Q: What does LAK on r²SCAN geometries give for an O atom (bonded to 1 In, 1 Ga and 1 Zn; 2.77 Å from the defect) at an O vacancy holding two H (charge +2; as one H on metal and a hydroxyl; the missing O was bonded to 2 Ga and 2 Zn; nearest metals Ga at 1.8 Å, Ga at 1.9 Å, Zn at 2.6 Å, Zn at 3.4 Å and Zn at 3.6 Å) in amorphous InGaZnO4 of low density (5.24 g/cm³) (remark: such values missed their lab check; a learned potential made the glass; includes a lasting rearrangement of the glass)?
A: The ¹⁷O quadrupole coupling C_Q (eQV_zz/h) is 5.01 MHz.

Q: What does PBEsol on r²SCAN geometries give for P solute atom at an Sb lattice site, coherent TB on (111), in gallium antimonide (F-43m) (rotational twin, charge state 0) (remark: not checked against measurements)?
A: The segregation energy at the site closest to the fault plane (negative = bound) is 0.018 eV and the minimum segregation energy among sites near the fault, negative if attractive is 0.000 eV.

Q: What does binary-encounter-Bethe (BEB) theory on Hartree-Fock orbitals with an ωB97M-V threshold give for gaseous SnCl4(NMe3) (name: tetrachloro(trimethylamine)tin) (remark: not checked against measurements)?
A: The kiz (Maxwellian, Te = 2 eV) is 3.9e-16 m³/s, the kiz (Maxwellian, Te = 3 eV) is 3.9e-15 m³/s, the kiz (Maxwellian, Te = 5 eV) is 2.9e-14 m³/s and the kiz (Maxwellian, Te = 10 eV) is 1.7e-13 m³/s.

Q: What does PBE0-D3(BJ)//ωB97X-D3(BJ) give for gaseous Mo(NtBu)2H (name: bis(tert-butylimido)hydridomolybdenum) (remark: not checked against measurements)?
A: The IP_vert is 6.96 eV and the adiabatic IP is 6.49 eV.

Task: estimate the r2SCAN meta-GGA result for silicon carbide (P63mc) (4H structure, (11-20)[0001] shear strain applied, other strain components free to relax) (remark: past the first instability in r2SCAN).
Answer: strain normal to the shear plane at 35% shear strain -3.7 %, strain normal to the shear plane at 36.5% shear strain -3.9 % and strain normal to the shear plane at 38.5% shear strain -3.9 %

Q: What does PBEsol on r²SCAN+rVV10 geometries give for SrTiO3 (perovskite, 8 f.u. cell, 1 Y in place of Sr, 1 Al in place of Ti) (P1, one SQS, σij = 0, pseudocubic frame with a ≤ b ≤ c) (remark: this method missed its lab check)?
A: The ε∞,aa is 5.93, the high-frequency dielectric constant along b is 5.94 and the optical dielectric constant along the c axis is 5.79.

Q: What does transition-state theory on HSE06-D3(BJ)//r²SCAN+rVV10 give for the reaction C3H9OSi* + H2 → C3H10OSi + H* at a full inhibitor layer of (dimethylamino)trimethylsilane (bound by SiMe3(NMe2) + H* → SiC3H9* + C2H7N; 2.5 per nm²) on amorphous HfO2 with 6.7 OH per nm² (1.19 nm² cell, gas at 10 Pa) (remark: r2SCAN+rVV10 missed its lab check on layers' densities and losses; one patch of a glass that a learned potential made)?
A: The Arrhenius activation energy of the reaction from the adsorbed state at 250 °C is 1.66 eV, the log k (base 10, k in s⁻¹) for the surface reaction from the adsorbed state at 250 °C is -5.7, the log10 of the backward rate constant (s⁻¹) at 250 °C is 12.1 and the base-10 logarithm of the reactive sticking coefficient, 250 °C is -18.4.

Q: What does r²SCAN-D4//ωB97X-D3(BJ) give for the gas-phase ion-pair formation e⁻ + OMCTS → C7H21O4Si4⁺ (SMILES C[Si]1O[Si](C)(C)O[Si](C)(C)O[Si](C)(C)O1) + CH3⁻ + e⁻ (parent molecule: octamethylcyclotetrasiloxane) (remark: not checked against measurements)?
A: The thermodynamic energy threshold E_thr at 0 K is 9.54 eV.

Task: estimate the DFT (PBEsol) result for a free-standing 3.99 nm thick (110) film of CoAl (Pm-3m) (20 atomic layers, 300 K, current along [001], by projection on atomic spheres).
Answer: proportion of conductance from surface states in the ballistic limit (weight within 5 Å of the surface exceeding 75%) 16 %

Task: estimate the r²SCAN-D4//ωB97X-D3(BJ) result for gaseous GeBrI2 (name: bromodiiodogermyl radical) (remark: not checked against measurements; probably a little low, as the bonds to iodine come out too short).
Answer: vertical first electron affinity 2.88 eV and VDE of the anion 3.93 eV

Q: What does DD-PBE0 + transition-state theory with r²SCAN prefactors give for an O vacancy in amorphous In-Ga-Zn oxide (In:Ga:Zn = 5:1:3) (168-atom sample no. 6) (remark: a learned potential made the glass; not checked against measurements)?
A: The diffusion activation energy of the defect (charge state +2, 100–400 °C) is 1.31 eV and the common logarithm of the pre-exponential diffusion constant D₀ in cm² s⁻¹, charge state +2, 100 to 400 °C is 0.1.

Task: estimate the HSE06 hybrid DFT result for Ce:HfO2 (monoclinic P21/c, 12.5% cation substitution, dopants clustered on adjacent sites) (relaxed lattice, Hf28Ce4O64 simulation cell) (remark: not checked against measurements).
Answer: calculated band gap Eg (counting any defect levels) 4.1 eV

Q: What does r²SCAN+rVV10 give for wurtzite AlN with 8.33% Li and 16.7% Si on the cation sublattice (fully relaxed, single Al36Si8Li4N48 SQS)?
A: The volumetric mass density is 3.223 g/cc, the effective polar phonon frequency normal to the c axis is 661 cm^-1 and the effective frequency of polar phonons polarised along c is 627 cm^-1.

Q: What does ωB97X-D3(BJ) give for the first-order saddle point on the gas-phase potential energy surface for HCl + Si(NH2)(OSiH3)3 → NH3 + SiCl(OSiH3)3 (singlet path; second reactant: a molecular model of an amino group on oxide; surface modeled: silicon oxynitride)?
A: The imaginary frequency magnitude is 119 cm^-1 and the Hirshfeld fragment charge (first reactant) is -0.18 e.

Q: What does r²SCAN-D4/SMD//B3LYP-D4 with no outer waters give for the aqueous conversion of [Zr(CO3)(OH)2(H2O)3] (pentagonal bipyramidal, singlet, ligand bound by 2 O) to [Zr(HCO3)(OH)3(H2O)2] (octahedral, singlet, ligand bound by 1 O, protonated at O) (balanced by liquid water; ligand, in any protonation state: carbonate) (remark: not checked against measurements)?
A: The standard Gibbs energy change at 25 °C is 3.3 kJ/mol.

Q: What does HSE06 on r²SCAN+rVV10 geometries give for La-substituted polar orthorhombic Hf0.5Zr0.5O2 with La on 6.25% of cation sites and 1.56% of the O sites vacant to compensate it ((001)-oriented film at -3% epitaxial strain, biaxial, one Hf15Zr15La2O63 special quasirandom structure, uniform switching in which polar layers become spacers and vice versa) (remark: not checked against measurements)?
A: The polarization switching barrier is 60.9 meV per formula unit.

Task: estimate the PBEsol on HSE06 geometries result for F substituting for O in cubic yttrium oxide (Ia-3) (charge 0, spin 1/2, about C1 symmetry, nucleus: O with 4 Y at 2.21 to 2.29 Å, 4.32 Å from the atom with the most spin) (remark: this charge is never the stable one).
Answer: ¹⁷O isotropic hyperfine coupling constant -11.9 MHz, ¹⁷O dipolar hyperfine coupling T (A∥ = a_iso + 2T) -2.93 MHz, quadrupolar coupling constant χ of oxygen-17 -0.86 MHz and Voronoi atomic spin population ρ 0.057 electrons

Task: estimate the transition-state theory on optB88-vdW//r²SCAN+rVV10 result for tricarbonyl(trimethylenemethane)ruthenium adsorbed on a full inhibitor layer of butanethiol (bound by BuSH + OH* → C4H9S* + H2O; 5.6 per nm²), less one molecule per cell, on Cu2O(100) with 5.6 bridging OH per nm² (a model of copper's native oxide) (1.43 nm² cell, gas at 10 Pa) (remark: not checked against measurements; with estimated vibrations).
Answer: log10(θ) at adsorption-desorption equilibrium for the intact molecule, 250 °C, reactions ignored -7.3

Task: estimate the ωB97M-V//ωB97X-D3(BJ) result for gaseous MoCp2F (name: bis(cyclopentadienyl)fluoromolybdenum).
Answer: energy of the optimised anion relative to the vertically formed anion -0.32 eV

Task: estimate the PBE0-D3(BJ)//ωB97X-D3(BJ) result for the gas-phase protolysis Ir(MeCp)(chd) + N2H4 → Ir(NH2NH)(chd) + MeCpH (MeCpH: 1-methylcyclopentadiene, chd: 1,3-cyclohexadiene) (remark: the same calculation in ωB97M-V missed its lab check on transition metals' reaction enthalpies).
Answer: heat of reaction ΔH at 298 K 155.5 kJ/mol

Q: What does transition-state theory on optB88-vdW//r²SCAN+rVV10 give for RuO4 adsorbed on a full inhibitor layer of butanoic acid (bound by nPrCOOH + OH* → C4H7O2* + H2O; 3.4 per nm²) on amorphous SiO2 with 4.1 OH/nm² (1.45 nm² slab cell, gas phase at 10 Pa) (remark: not checked against measurements; one patch of a glass that a learned potential made; the slab has a lower form; with estimated vibrations)?
A: The log10(θ) at adsorption-desorption equilibrium for the intact molecule, 250 °C, reactions ignored is -6.5.

Task: estimate the r²SCAN+rVV10//rev-vdW-DF2 result for the reaction SiF3CH3* → SiF2CH3* + F* on W(110) (remark: the same calculation in rev-vdW-DF2 missed its lab check; DFT didn't follow the whole path).
Answer: forward barrier Ea,fwd, referenced to the adsorbed reactant 0.22 eV and transition-state energy referenced to the vapor-phase reactant -0.22 eV

Task: estimate the LAK on r²SCAN geometries result for an O atom (bonded to 3 In and 1 Ga; 3.94 Å from the defect) at an O vacancy (charge +2; the missing O was bonded to 2 In and 1 Ga; nearest metals In at 2.1 Å, In at 2.7 Å, Ga at 3.0 Å, Ga at 3.1 Å and Ga at 3.2 Å) in non-crystalline In-Ga oxide of metal composition In:Ga = 1:1 (remark: such values missed their lab check; a learned potential made the glass; includes a lasting rearrangement of the glass).
Answer: ¹⁷O quadrupole coupling C_Q (eQV_zz/h) 1.55 MHz

Task: estimate the a mean-field microkinetic model on RPBE//rev-vdW-DF2 (worse than guessing on published processes) result for rhodium deposition on Rh(111) by thermal ALD cycles of an (EtCp)Rh(CO)2 dose, exposure to O2 and a final H2 step (doses: 10 Pa for 2 s then 100 Pa for 10 s then 100 Pa for 10 s, with 5 s purges) (remark: this model missed its lab check; the model has no sink for the precursor's carbon, so any that stays limits growth; unlimited, CVD-like growth from an endless supply of gas, with solid C favoured).
Answer: net Rh deposition per ALD cycle at 200 °C 510 atoms/nm² and net Rh deposition per ALD cycle at 300 °C 1500 atoms/nm²